an O monovacancy near the interface of Al2O3-capped, As-terminated In0.5Ga0.5As(001) (5.2 Å into the amorphous Al2O3 from interface 1, the upper (001) face of In0.5Ga0.5As terminated in arsenic, at a site bonded to 3 aluminum atoms) was studied in DFT-HSE06 (remark: one site in one model), where its net spin magnetic moment in charge state +2 equals 0.00 μB and its closest Al–Al distance across the vacancy at charge +2 equals 3.14 Å.
Within DFT-HSE06, near-interfacial C-site Si in the SiO2/4H-SiC(1-100) system (4H-SiC region, 5.6 Å from interface no. 2, 4 Si in the site's first coordination shell) (remark: one site in one model) is found to have a net spin magnetic moment in charge state +2 of 0.00 μB, a nearest-neighbor distance of the Si atom, to Si, charge state +2 of 2.169 Å and an IAO charge of the Si atom, charge state +2 of 0.00 e.
Within DFT-HSE06, V_O + N near the interface of m-HfO2(001) on amorphous SiO2 (interface 1, 1.5 Å deep in the monoclinic HfO2) (remark: one site in one model) is found to have a net spin magnetic moment in charge state -1 of 0.00 μB, a distance from the N atom to its nearest bonded neighbor, Hf, in the -1 charge state of 1.991 Å and an IAO charge of the N atom, charge state -1 of -0.90 e.
Within DFT-HSE06, a Si vacancy near the interface of SiO2 on Si0.5Ge0.5(001) strained to Si (7.9 Å into the Si0.5Ge0.5 from interface 1, at a site bonded to 2 Ge + 2 Si) (remark: one site in one model; the defect moves or rebonds away from this site) is found to have a net spin magnetic moment in charge state -3 of 1 μB, a closest Si–Si distance across the vacancy at charge -3 of 2.43 Å and a largest Hirshfeld-projected spin on any one atom, an Si atom, charge state -3 of 0.15 μB.
Within DFT-HSE06, V_O with 2 N substituting for 2 adjacent O, near the amorphous HfO2/amorphous In3GaZn2O8 interface (distance from interface 1 into the amorphous In3GaZn2O8: 0.5 Å) (remark: one site in one model; involves a charge at which two N have bonded as N2 or its anion; the defect moves or rebonds away from this site) is found to have a net spin magnetic moment in charge state +5 of 1 μB and a largest Hirshfeld-projected spin on any one atom, an N atom, charge state +5 of 0.44 μB.